Ru Σ7 (0001) twist GB (hcp) with Si, solute replacing Ru at 1.1 Å from the GB plane, coverage of 1 atom per 1.33 nm²
functional: DFT-r2SCAN
remark: this method missed its lab check
E_seg relative to a substitutional site in bulk Ru (negative if bound): -0.37 eV

Hf on the Ga site at the 180° domain boundary on the (21-30) plane in wurtzite GaN, IDB*-type boundary kinked every 2½ cells, advancing by displacement of its kinks, defect in the +1 charge state, 87 Å² of wall per defect
functional: r2SCAN+rVV10
remark: not checked against measurements; uncorrected for its images' field, which can attract the wall
domain-wall step barrier through the defect, easier direction: 0.793 eV
E_a for the wall step through the defect, harder direction: 0.798 eV
ΔE_barrier for the DW to pass the defect, overall, easier direction: 1.261 eV
E_a for domain-wall motion past the defect (overall, hard direction): 1.286 eV

a free-standing (001) film of 6 cation layers cut from β (C2/m) Ga2O3, indexed on a 12.2 × 3.0 × 5.8 Å cell, 2×1 cell, with 2 HCl taken up on each face per 37 Å² cell
functional: one-shot HSE06 on r2SCAN+rVV10 orbitals and geometries
remark: not checked against measurements; sensitive to the arrangement of H
ionization energy shift with respect to the bare film (referenced to the bulk band edge, average of both faces): -1.56 eV

CuAu-ordered Ga0.5Al0.5As in P-4m2, no. 115, Bi at the Al position, ordered phase of the alloy
functional: r2SCAN with HSE06 band edges
remark: such peaks were too low in GaN
peak photon energy emitted if hole capture by the 0 charge state is radiative: 0.82 eV

gas-phase reaction Rh(Me-amd)(CO)2 → Rh(Me-amd)(CO) + CO, Me-amd: N,N'-dimethylacetamidinato
functional: ωB97M-V//PBE0-D3(BJ)
remark: not checked against measurements
ΔH_diss(298 K) of the bond: 198.1 kJ/mol
ΔG_r at 298 K and 1 bar: 151 kJ/mol
ΔG_r at 500 K and 1 bar: 119 kJ/mol
ΔG_r at 700 K and 1 bar: 87 kJ/mol

WC in P-6m2, free-standing 4.97 nm thick (0001) film, 35 atomic layers, both faces W-terminated, 300 K, current along [11-20]
functional: DFT-r2SCAN
remark: not checked against measurements
ballistic conductance per unit width G/W: 18.4 G₀/nm
ballistic conductance normalised to cross-sectional area: 0.287 ×10¹⁵ S/m²
ballistic conductance per unit area relative to bulk: 1.09
σ/σ_bulk in the constant relaxation time approximation with τ = τ_bulk: 1.06

interfacial Zr at coincident Cu(111)/Ru(0001), area per solute 0.72 nm², surface cell ratio 13:12, relative rotation 16.1°, residual Ru strain -2.7% / -2.7%
functional: RPBE
remark: not checked against measurements; an idealized interface, with no sites tried inside the Ru
E_seg,min (from a bulk Cu substitutional site, negative if bound): -1.08 eV

GaF3(01-12) with one added GaF3 unit, reaction Ga(CH3)* + F* + Al(CH3)3(g) → Ga(CH3)2* + AlF(CH3)2(g) at the added Ga atom (originally bonded to 6 F), 2.01 nm² cell
functional: HSE06-D3(BJ)//r2SCAN+rVV10
remark: not checked against measurements; a state may be metastable
ΔE_uptake of the ligand: -1.05 eV

wurtzite Al0.67Sc0.33N(0001) film sandwiched between two Pt(111) electrodes under short-circuit boundary conditions, 8 cation planes thick, ordered alloy with zigzag chains of the rarer cation, fcc Pt strained to fit the film, single domain, with 1 N added for each outermost cation at its top interface, polarized toward the top interface, at the interface that the polarization points away from
functional: r2SCAN+rVV10
remark: not checked against measurements
areal number density of film Al to electrode Pt contacts: 21.7 per nm²
minimum Al(film)–Pt(electrode) interatomic distance d_min: 3.01 Å
mean contact distance between the film's aluminum and the electrode's platinum atoms: 3.05 Å

amorphous HfO2 surface with an OH density of 6.7 nm⁻², H2O adsorbed on a full inhibitor layer of hexanethiol (bound by HexSH + OH* → C6H13S* + H2O; 4.2 per nm²), 1.19 nm² supercell
functional: transition-state theory on optB88-vdW//r2SCAN+rVV10
remark: r2SCAN+rVV10 missed its lab check on layers' densities and losses; one patch of a glass that a learned potential made
Arrhenius desorption activation energy of the intact molecule at 250 °C: 0.55 eV
base-10 logarithm of the rate constant for desorption of the intact molecule in s⁻¹ at 150 °C: 9.5
base-10 logarithm of the rate constant for desorption of the intact molecule in s⁻¹ at 250 °C: 10.8
base-10 logarithm of the rate constant for desorption of the intact molecule in s⁻¹ at 350 °C: 11.6
base-10 logarithm of the rate constant for desorption of the intact molecule in s⁻¹ at 450 °C: 12.2

organosilicate glass (SiCOH) with two methyl groups to three Si (modelled as Si27C18O45H54), reaction Si-O + HBr → Si-Br + H-O of one molecule with one Si-O bond, at one 1.62 Å bond picked as typical, with the attacked Si bonded to 4 O, and the leaving O to 2 Si at an angle of 139° to the bond
functional: rev-vdW-DF2 on r2SCAN+rVV10 geometries
remark: the same calculation in r2SCAN+rVV10 missed its lab check on reaction energies; the glass is a bond-switching model
reaction energy relative to the gas-phase molecule and the pristine glass (negative = exothermic): 0.50 eV

uncovered (0001) surface of beta-phase Si3N4, etch step CCl4(g) → CCl3 (near the surface, with no covalent bond to it) + Cl (on 1 Si), where the CCl3 is held as a cation (CCl4 breaking its C-Cl bond), 1.50 nm² surface cell
functional: r2SCAN+rVV10
remark: not checked against measurements; the surface is metastable, as it has a lower form
reactant adsorption energy (negative if bound): -0.92 eV
energy of the product state with respect to the non-interacting reactants: -1.13 eV

Si₂Ge≡Si• centre near the interface of SiO2 on Si0.5Ge0.5(001) pseudomorphically strained to Si, 0.8 Å into the Si0.5Ge0.5 from interface 2, Fermi level at the VBM of Si0.5Ge0.5, against H2 molecules
functional: HISS
remark: one site in one model; not checked against measurements
formation energy relative to the H-passivated site (q = +1): 1.60 eV
formation energy relative to the H-passivated site (q = 0): 1.18 eV
formation energy relative to the H-passivated site (q = -1): 1.91 eV

O loss from adsorbed CH3C(O)CHC(CH2)O to give CH3CCHC(CH2)O* and O* on the Co/Si termination of CoSi(100) in the presence of preadsorbed Si (15.4 atoms nm⁻²), surface cell area 1.17 nm²
functional: rev-vdW-DF2
remark: this method missed its lab check on clean surfaces' barriers; the surface itself rearranges; the layer rearranges into a higher form than its reference, and a lower one may exist
transition-state energy relative to the separately adsorbed products: 1.60 eV
transition-state energy relative to that on the clean surface, both referenced to the gas phase: -0.93 eV

cluster of 5 In atoms on α-cristobalite SiO2(101) with 4.9 surface F per nm², most stable configuration found, no reaction with the surface
functional: rev-vdW-DF2
remark: the same calculation in r2SCAN+rVV10 missed its lab check
cluster binding energy per atom vs. separated adatoms on the surface (positive = bound): 1.15 eV
energy to remove one atom from the cluster as an isolated adatom: 1.54 eV
average binding energy per atom of the supported cluster, free-atom reference (positive = bound): 1.42 eV

amorphous InGaZnO4 (cooled at 270 K/ps), In atom (with a share of the trapped electrons; neighbours O at 2.10, 2.14, 2.27, 2.28 and 2.35 Å; nearest metal Ga at 3.02 Å; 2.06 Å from the defect) at an O vacancy (charge 0; the missing O was bonded to 2 In and 1 Ga; nearest metals In at 1.7 Å, In at 2.1 Å, Ga at 2.4 Å, Ga at 3.1 Å and Ga at 3.4 Å)
functional: LAK ΔSCF on r2SCAN geometries
remark: not checked against measurements; a learned potential made the glass; the structure isn't a minimum in HSE06
In 3d core-level binding energy shift relative to the In average in the defect-free film: -0.23 eV

Ga DB (As_2O back-bonded) near Al2O3/GaAs(001) with Ga termination, 0.8 Å into the GaAs from interface 1, the upper cation-terminated (001) face of GaAs against Al2O3, total charge -1, reaction: Ga-H + H in a bond of the channel → bare Ga + H2
functional: DFT-HSE06
remark: one path at one site in one model; the H2 is bound to the site; an end point may not be fully relaxed; not checked against measurements
reverse barrier: 0.12 eV

interstitial H in amorphous In-Ga-Zn oxide (In:Ga:Zn = 1:2:1), 171-atom sample no. 7
functional: DD-PBE0
remark: a learned potential made the glass; not checked against measurements
E_CBM − ε(+1/-1) for the lowest-energy site at each q (hydride only at q = -1): -0.08 eV
energy separation E_C − E_T for the +1/-1 transition between the lowest-energy sites of the two charge states: -0.08 eV

gaseous BBr3(NCMe), name: (acetonitrile)tribromoboron
functional: ωB97M-V//ωB97X-D3(BJ)
remark: not checked against measurements
IE_v: 9.23 eV
adiabatic ionization energy: 8.80 eV
vertical electron affinity: 0.00 eV
EA_ad: 1.46 eV
VDE of the anion: 3.22 eV

GaN (P63mc) at a doping level of 1.2×10²¹ cm⁻³ (2.78% substitution of Ga by Zn), non-SOC calculation, ordered array of neutral impurities, host at its undoped r2SCAN lattice constants
functional: TASK on r2SCAN geometries
remark: the same calculation in HSE06 missed its lab check
calculated carrier-induced bandgap shift at matched hole density (undoped host, uniform neutralising background): 0.035 eV
optical bandgap increase of the undoped host with as many holes in a homogeneous neutralizing background: 0.312 eV
optical effective mass m*_opt of the dopant-free host with as many holes and a uniform neutralizing background: 1.40 m_0
unscreened plasma energy E_p of the host crystal with the same hole density compensated by jellium instead of dopant ions: 1.10 eV

breakdown of Zn(C2H5)2F already adsorbed on molybdenum (110) into Zn(C2H5)F* and C2H5*
functional: rev-vdW-DF2
remark: this method missed its lab check; a bond is so stretched that an adsorbate may be little more than its pieces; only an estimate, as no saddle converged
energy barrier for the surface reaction from the adsorbed initial state: 0.12 eV

the aqueous cleavage of the Si-O bond of Si(OSiH3)(OH)2-OSiH3 (a cluster model of SiO2) by HO2⁻ (keeping its O-O bond), 3 further explicit waters, etchant at 1 mol/L, associative path
functional: ωB97M-V/SMD//B3LYP-D4
remark: this method missed its lab check; the change with temperature is unreliable
maximum Gibbs energy rise from the reactants or any minimum to a later transition state at 80 °C: 67.2 kJ/mol
log₁₀(k_TST/s⁻¹) per bond (80 °C, [etchant] = 1 M): 2.9

orthorhombic dinickel silicide (Ni2Si) in Pnma, C_i center
functional: DFT-PBEsol
remark: not checked against measurements
formation energy relative to the most stable C site in the extreme Ni-rich limit, where a native defect has zero formation energy: 0.94 eV
formation energy relative to the most stable C site in the extreme Si-rich limit, where a native defect has zero formation energy: 0.25 eV
formation energy relative to the most stable C site, at the midpoint of the chemical potential range: 0.00 eV

aluminum-doped Si3Ge (P-4m2) containing 2.5×10²⁰ cm⁻³ of substitutional Al_Ge (2.08% of that sublattice), non-SOC calculation, ordered alloy host at its undoped r2SCAN lattice constants, periodic neutral impurity array
functional: TASK on r2SCAN geometries
remark: the same calculation in HSE06 missed its lab check
calculated carrier-induced bandgap shift at matched hole density (undoped host, uniform neutralising background): 0.006 eV
optical effective mass m*_opt of the dopant-free host with as many holes and a uniform neutralizing background: 0.287 m_0
unscreened plasma energy E_p of the host crystal with the same hole density compensated by jellium instead of dopant ions: 1.10 eV